{"formula": "Na3Ba3AsSb2", "case": "(10-10) slab, ~7 Å thick, indexed on the ordered crystal's axes", "xc": "GGA-PBEsol", "IP [eV]": 3.0}
{"formula": "YSc4", "sg": "C2/m, monoclinic", "case": "neutral Sc vacancy defect, periodic cell with 30 atoms", "xc": "r2SCAN meta-GGA", "N(E) within ~0.4 eV of EF [states/eV per atom]": 1.726}
{"formula": "(10-11)-oriented Fe2Sb3 surface", "sg": "R-3c, rhombohedral", "case": "7.8 Å thick film", "xc": "GGA-PBEsol", "E_vac − EF [eV]": 4.5}
{"formula": "Cd2HgZn2Se5", "sg": "R3m, rhombohedral", "xc": "r2SCAN+D4", "remark": "doubtful: it includes the strain energy of another functional's geometry", "E_form [eV atom⁻¹]": -0.7}
{"formula": "ScAg3Zn8", "sg": "P3m1", "xc": "HSE06 hybrid DFT", "remark": "doubtful", "enthalpy of mixing ΔH_mix from the P63/mmc end members ScZn2 and AgZn2 [meV/atom]": -10.84}
{"formula": "(100)-oriented PbCdZn2Se4 surface", "sg": "I-4, tetragonal", "case": "12.2 Å thick film", "xc": "HSE06 hybrid DFT", "remark": "doubtful: the cells may differ in a second way, such as a distortion that only some of them made, so their differences needn't come from the stated change", "theoretical lowest direct band-gap energy E_dir [eV]": 1.638}
{"formula": "Sr3Mg2Au3Sn", "sg": "Amm2", "case": "(010) surface, 13.5 Å film", "xc": "HSE12s", "E_vac − EF [eV]": 2.8}
{"formula": "In2Ga5P3Sb4", "sg": "R3m, rhombohedral", "xc": "DFT-LDA", "E_form [eV atom⁻¹]": -0.2}